DFT results

## hexagonal scandium nitride (P6₃/mmc)
DFT (LDA) results
remark: doubtful: the gap is so narrow that the bands may be inverted
m_e*: 0.31 m0

## orthorhombic zirconium germanate (Pmc2₁)
DFT-PBE results
m_e*: 0.47 m0

## rhombohedral ordered Ga₀.₅InAl₀.₅O₃ (R3)
DFT (LDA) results
m_e*: 0.23 m0

## Cd2VAsO7 (C2/m), +5.4% shear strain between [100] and [010]
DFT (LDA) results
remark: doubtful
m_e*: 1.95 m0

## HgCd2S2Se (Imm2)
PW91 results
m_e*: 0.05 m0

## rhombohedral ordered LiTa₀.₅Nb₀.₅O₃ (R3)
DFT-PBE results
remark: doubtful
m_e*: 2.54 m0

## monoclinic ordered WSe₁.₂₅Te₀.₇₅ (Pm)
DFT-PBEsol results
remark: doubtful
m_e*: 0.54 m0

## demicheleite-(Br) (bismuth sulfobromide), uniaxially strained by +2.25% along [010], zero transverse strain
PBE+D3(BJ) results
m_e*: 0.40 m0